Task: estimate the r2SCAN+rVV10 result for the reaction [CH3O3S]* + HfCl4 → Cl* + [CH3O3S]HfCl3* at a full inhibitor layer of methanesulfonic acid (bound by MeSO3H → CH3SO3* + ½ H2; 5.7 per nm²), less one molecule per cell, on clean ruthenium (0001) surface (1.57 nm² cell) (remark: not checked against measurements; the top may be a constrained point on the way into the layer).
Answer: ETS − E(separated reactants) -0.50 eV

Task: estimate the optB88-vdW//r2SCAN+rVV10 result for the reaction Ru(tmm)(CO)3 → Ru(tmm)(CO)2* + CO (Ru(tmm)(CO)3 = tricarbonyl(trimethylenemethane)ruthenium) at a full inhibitor layer of trimethoxy(propyl)silane (bound by Si(nPr)(OMe)3 + H* → SiC5H13O2* + CH4O; 1.8 per nm²), less one molecule per cell, on O-terminated TiN(111) with 1 ML O on the sites of the next N layer and H on 1/3 of the O atoms (1.62 nm² cell) (remark: not checked against measurements; a spectator ligand has slipped on or left its metal; from a constrained structure, not a true saddle; other bonds change too; the top may be a constrained point on the way into the layer).
Answer: ETS − E(separated reactants) 1.09 eV, reaction barrier from the adsorbed state 2.08 eV and transition-state energy difference between the inhibited and uninhibited surfaces (inhibited − uninhibited, each at its best site) 0.18 eV

Task: estimate the HSE06-D3(BJ)//r2SCAN+rVV10 result for the reaction [CH3O3S]* + Mo(CO)6 → [CH3O3S]Mo(CO)5* + CO at a full inhibitor layer of methanesulfonic acid (bound by MeSO3H + OH* → CH3SO3* + H2O; 3.6 per nm²), less one molecule per cell, on amorphous Al2O3 with 7.2 OH per nm² (1.11 nm² cell) (remark: not checked against measurements; one patch of a glass that a learned potential made; the slab has a lower form).
Answer: ETS − E(separated reactants) 0.69 eV, reaction barrier from the adsorbed state 1.44 eV, reaction energy with the products still adsorbed, referenced to the separated reactants 0.20 eV and reaction energy between isolated reactants and isolated products 0.23 eV

Q: What does r2SCAN+rVV10 give for the reaction [C7H17NO2Si]H* + Hf(NMe2)4 → [C7H17NO2Si]Hf(NMe2)3* + HNMe2 (Hf(NMe2)4 = tetrakis(dimethylamido)hafnium) at a full inhibitor layer of (3-aminopropyl)triethoxysilane (bound by APTES + H* → SiC7H18NO2* + C2H6O; 1.4 per nm²), less one molecule per cell, on amorphous SiO2 with 4.1 OH/nm² (1.45 nm² cell) (remark: not checked against measurements; one patch of a glass that a learned potential made; the slab has a lower form)?
A: The ETS − E(separated reactants) is -0.36 eV.

Q: What does r2SCAN+rVV10 give for the reaction MoOF4 → MoF4* + O* at a full inhibitor layer of butanethiol (bound by BuSH → C4H9* + S* + ½ H2; 2.7 per nm²) on clean tungsten (110) surface (1.48 nm² cell) (remark: not checked against measurements; an unconfirmed saddle; the inhibitors move aside, over an unknown barrier)?
A: The ETS − E(separated reactants) is -2.20 eV, the reaction barrier from the adsorbed state is 0.67 eV and the transition-state energy difference between the inhibited and uninhibited surfaces (inhibited − uninhibited, each at its best site) is 2.07 eV.

Q: What does rev-vdW-DF2//r2SCAN+rVV10 give for the reaction N-H* + HfI4 → N-HfI3* + HI at a full inhibitor layer of acetic acid (bound by AcOH + NH2* → C2H3O2* + NH3; 4.3 per nm²), less one molecule per cell, on amorphous Si3N4 with 4.3×10¹⁴ cm⁻² NH2 and 4.3×10¹⁴ cm⁻² NH (1.16 nm² cell) (remark: not checked against measurements; its edge-sharing tetrahedra may be unusually reactive; one patch of a glass that a learned potential made; the slab has a lower form)?
A: The ETS − E(separated reactants) is 0.16 eV, the reaction barrier from the adsorbed state is 1.60 eV, the transition-state energy difference between the inhibited and uninhibited surfaces (inhibited − uninhibited, each at its best site) is 1.27 eV and the reaction energy between isolated reactants and isolated products is -0.37 eV.

Q: What does r2SCAN on r2SCAN+rVV10 geometries give for the reaction B-C + NH3 → B-NH2 + H-C of one molecule with one B-C bond in a-SiBCN (8 at.% H, Si28B24N54C8H10 supercell) (at one 1.55 Å bond picked as typical, with the attacked B bonded to 2 N and 1 C, and the leaving C to 2 B and 2 Si at angles of 99°, 111° and 118° to the bond) (remark: barely checked against measurements; the glass is a bond-switching model; this glass's gap and easiest reactions may be those of defects; probably about 0.2 eV too low, to judge by coupled cluster on molecules)?
A: The barrier height ΔE‡ relative to the infinitely separated molecule and glass is 1.87 eV.

Task: estimate the optB88-vdW//r2SCAN+rVV10 result for the reaction AlEt3 → AlEt2* + Et* (AlEt3 = triethylaluminium) at a full inhibitor layer of (dimethylamino)trimethylsilane (bound by SiMe3(NMe2) → SiC5H14N* + ½ H2; 2.0 per nm²) on clean molybdenum (110) surface (1.54 nm² cell) (remark: not checked against measurements; the inhibitors move aside, over an unknown barrier).
Answer: ETS − E(separated reactants) -0.86 eV, reaction barrier from the adsorbed state 0.19 eV, transition-state energy difference between the inhibited and uninhibited surfaces (inhibited − uninhibited, each at its best site) 1.20 eV and reaction energy with the products still adsorbed, referenced to the separated reactants -1.69 eV

Task: estimate the rev-vdW-DF2 on r2SCAN+rVV10 geometries result for the reaction Si-O + NH3 → Si-NH2 + H-O of one molecule with one Si-O bond in amorphous SiO_x (x = 1.75) in a supercell of composition Si40O70 (mean over 3 typical bonds) (remark: barely checked against measurements; the glass is a bond-switching model; probably about 0.2 eV too low, to judge by coupled cluster on molecules; at some sites the attacked bond doesn't fully break).
Answer: barrier height ΔE‡ relative to the infinitely separated molecule and glass 1.84 eV

Q: What does rev-vdW-DF2//r2SCAN+rVV10 give for the reaction [C2H5O]* + Hf(NMe2)4 → NMe2* + [C2H5O]Hf(NMe2)3 (Hf(NMe2)4 = tetrakis(dimethylamido)hafnium) at a full inhibitor layer of ethanol (bound by EtOH + OH* → C2H5O* + H2O; 5.9 per nm²) on amorphous HfO2 with 6.7 OH/nm² (1.19 nm² cell) (remark: not checked against measurements; from a constrained structure, not a true saddle; one patch of a glass that a learned potential made)?
A: The ETS − E(separated reactants) is 1.86 eV and the reaction barrier from the adsorbed state is 2.54 eV.

Q: What does PBE0-D3(BJ) on r2SCAN+rVV10 geometries give for the reaction Si-C + CH3OH → Si-OCH3 + H-C of one molecule with one Si-C bond in amorphous Si36N22C28H54 (SiCN:H, [H] = 39 at.%) (at one 1.89 Å bond picked for a low product, with the attacked Si bonded to 1 H, 1 N and 2 C, and the leaving C to 1 H and 3 Si at angles of 90°, 110° and 146° to the bond) (remark: barely checked against measurements; the glass is a bond-switching model; probably about 0.2 eV too low, to judge by coupled cluster on molecules)?
A: The barrier height ΔE‡ relative to the infinitely separated molecule and glass is 1.26 eV and the E_act with respect to the molecule's most favorable state next to the bond is 1.83 eV.

Task: estimate the r2SCAN+rVV10 result for the reaction Si-N + NH3 → Si-NH2 + H-N of one molecule with one Si-N bond in SiN:H (Si-rich, amorphous, H content 13 at.%, model Si52N56H16) (at one 1.78 Å bond picked for a low transition state, with the attacked Si bonded to 3 N and 1 Si, and the leaving N to 3 Si at angles of 103° and 113° to the bond) (remark: barely checked against measurements; the glass is a bond-switching model; probably about 0.2 eV too low, to judge by coupled cluster on molecules).
Answer: barrier height ΔE‡ relative to the infinitely separated molecule and glass 0.00 eV and E_act with respect to the molecule's most favorable state next to the bond 0.96 eV

Task: estimate the rev-vdW-DF2//r2SCAN+rVV10 result for the reaction MoCl5 → MoCl4* + Cl* at a full inhibitor layer of 3-hexyne (bound by hexyne → C6H9* + ½ H2; 2.7 per nm²), less one molecule per cell, on clean copper (111) surface (1.48 nm² cell) (remark: not checked against measurements; an unconfirmed saddle; the inhibitors move aside, over an unknown barrier).
Answer: ETS − E(separated reactants) -2.41 eV, reaction barrier from the adsorbed state 0.17 eV and transition-state energy difference between the inhibited and uninhibited surfaces (inhibited − uninhibited, each at its best site) -0.02 eV

Task: estimate the rev-vdW-DF2//r2SCAN+rVV10 result for the reaction Ru(tmm)(CO)3 → Ru(tmm)(CO)2* + CO (Ru(tmm)(CO)3 = tricarbonyl(trimethylenemethane)ruthenium) at a full inhibitor layer of acetylacetone (enol) (bound by Hacac + OH* → C5H7O2* + H2O; 3.1 per nm²), less one molecule per cell, on amorphous Ta2O5 with 4.7 OH per nm² (1.27 nm² cell) (remark: not checked against measurements; an unconfirmed saddle; one patch of a glass that a learned potential made; the slab has a lower form).
Answer: ETS − E(separated reactants) 0.90 eV, reaction barrier from the adsorbed state 1.68 eV and transition-state energy difference between the inhibited and uninhibited surfaces (inhibited − uninhibited, each at its best site) 0.02 eV

Task: estimate the rev-vdW-DF2 on r2SCAN+rVV10 geometries result for the reaction Si-C + H2 → Si-H + H-C of one molecule with one Si-C bond in amorphous silicon oxycarbide with 9% C and no H (modelled as Si42C10O64) (at one 1.98 Å bond picked for a low transition state and for a low product, with the attacked Si bonded to 3 O and 1 C, and the leaving C to 4 Si at angles of 108°, 108° and 120° to the bond) (remark: barely checked against measurements; the glass is a bond-switching model; other bonds change too; probably about 0.2 eV too low, to judge by coupled cluster on molecules).
Answer: barrier height ΔE‡ relative to the infinitely separated molecule and glass 1.89 eV and E_act with respect to the molecule's most favorable state next to the bond 2.03 eV

Task: estimate the HSE06-D3(BJ)//r2SCAN+rVV10 result for the reaction [C5H5N]H* + Hf(NMe2)4 → [C5H5N]Hf(NMe2)3* + HNMe2 (Hf(NMe2)4 = tetrakis(dimethylamido)hafnium) at a full inhibitor layer of pyridine (bound by pyridine + H* → C5H6N*; 1.4 per nm²) on amorphous TiO2 with 4.1 OH/nm² (1.46 nm² cell) (remark: not checked against measurements; a lower path may exist; one patch of a glass that a learned potential made; the reference layer relaxed to a lower form; the top may be a constrained point on the way into the layer).
Answer: ETS − E(separated reactants) -0.61 eV